Calculated properties

| compound | case | theory | remark | ΔE$_{B}$(Ga 1s, initial state) with respect to the pristine-film Ga average [eV] | initial-state contribution to the Ga 1s binding energy shift, referenced to the same atom with no defect present [eV] |
|---|---|---|---|---|---|
| Ga-Zn-O in the amorphous phase (Ga:Zn at. ratio 5:1) | Ga atom (bonded to 4 O; 3.59 Å from the defect) at an O vacancy with one H 2.2 Å away (charge -1; as H on metal; the missing O was bonded to 2 Ga and 1 Zn; the metals nearest to the vacant site are Ga at 1.4 Å, Ga at 1.6 Å, Zn at 2.4 Å, Ga at 2.7 Å and Zn at 3.1 Å) | r²SCAN | not checked against measurements; a learned potential made the glass; metals trap two of the electrons; without the cell's charged background, about 0.2 eV higher per unit of positive charge; with the core hole its sign may differ | -0.17 | -0.14 |
| amorphous-phase Ga$_{2}$O$_{3}$ | Ga atom (bonded to 4 O; 3.58 Å from the defect) at an O vacancy (charge +2; the missing O was bonded to 3 Ga; nearest metals Ga at 2.1 Å, Ga at 2.2 Å, Ga at 3.0 Å, Ga at 3.1 Å and Ga at 3.3 Å) | r²SCAN | not checked against measurements; a learned potential made the glass; without the cell's charged background, about 0.2 eV higher per unit of positive charge; with the core hole its sign may differ | 0.28 | 0.08 |
| amorphous In-Ga-Zn-O (In:Ga:Zn = 3:2:1) | Ga atom (bonded to 4 O; 3.07 Å from the defect) at an O vacancy holding one H (charge -1; as H on metal; the missing O was bonded to 2 In, 1 Ga and 1 Zn; nearest metals Ga at 2.1 Å, In at 2.1 Å, Zn at 2.5 Å, In at 2.5 Å and In at 3.6 Å) | r²SCAN | not checked against measurements; a learned potential made the glass; metals trap two of the electrons, and in HSE06 such forms are almost never as stable as charge +1; includes a lasting rearrangement of the glass; without the cell's charged background, about 0.2 eV higher per unit of positive charge; with the core hole its sign may differ | -0.30 | -0.20 |
| Ga-Zn-O in the amorphous phase (Ga:Zn at. ratio 1:2) | Ga atom (bonded to 4 O; 3.43 Å from the defect) at interstitial H (charge -1; as a hydroxyl; nearest metals Zn at 2.4 Å, Zn at 2.4 Å, Ga at 2.5 Å, Zn at 2.9 Å and Zn at 3.1 Å) | r²SCAN | not checked against measurements; a learned potential made the glass; metals trap two of the electrons, and in HSE06 such forms are almost never as stable as charge +1; includes a lasting rearrangement of the glass; without the cell's charged background, about 0.2 eV higher per unit of positive charge; with the core hole its sign may differ | -0.09 | 0.00 |
| In-Ga-O in the amorphous phase (In:Ga at. ratio 1:5) | Ga atom (bonded to 5 O; 2.33 Å from the defect) at an O vacancy (charge 0; the missing O was bonded to 4 Ga; nearest metals Ga at 1.5 Å, Ga at 2.0 Å, Ga at 2.3 Å, Ga at 2.4 Å and Ga at 3.3 Å) | r²SCAN | not checked against measurements; a learned potential made the glass; with the core hole its sign may differ | 0.11 | 0.16 |
| amorphous In-Ga-Zn-O (In:Ga:Zn = 3:1:1) | Ga atom (with a share of the trapped electrons; neighbours O at 1.82, 1.87 and 1.94 Å; nearest metal In at 2.59 Å; 2.11 Å from the defect) at an O vacancy holding one H (charge -1; as H on metal; the missing O was bonded to 2 In, 1 Ga and 1 Zn; nearest metals Zn at 2.0 Å, Ga at 2.1 Å, In at 2.3 Å, In at 2.5 Å and In at 3.2 Å) | r²SCAN | not checked against measurements; a learned potential made the glass; it may ionize in a larger cell; metals trap two of the electrons, and in HSE06 such forms are almost never as stable as charge +1; without the cell's charged background, about 0.2 eV higher per unit of positive charge; with the core hole its sign may differ | -0.32 | -0.06 |
| In-Ga-O in the amorphous phase (In:Ga at. ratio 1:2) | Ga atom (bonded to 5 O; 2.76 Å from the defect) at an O vacancy with one H 2.7 Å away (charge -1; as H on metal; the missing O was bonded to 1 In and 2 Ga; the metals nearest to the vacant site are Ga at 0.8 Å, In at 2.3 Å, Ga at 2.8 Å, Ga at 3.2 Å and Ga at 3.5 Å) | r²SCAN | not checked against measurements; a learned potential made the glass; metals trap two of the electrons, and in HSE06 such forms are almost never as stable as charge +1; without the cell's charged background, about 0.2 eV higher per unit of positive charge; with the core hole its sign may differ | 0.31 | 0.45 |
| Ga-Zn-O in the amorphous phase (Ga:Zn at. ratio 2:1) | Ga atom (bonded to 5 O; to 4 O without the defect; 3.86 Å from the defect) at an O vacancy holding one H (charge +1; as H on metal; the missing O was bonded to 3 Ga; nearest metals Ga at 1.6 Å, Ga at 2.2 Å, Ga at 2.7 Å, Zn at 3.2 Å and Ga at 3.5 Å) | r²SCAN | not checked against measurements; a learned potential made the glass; without the cell's charged background, about 0.2 eV higher per unit of positive charge; with the core hole its sign may differ | 0.04 | -0.29 |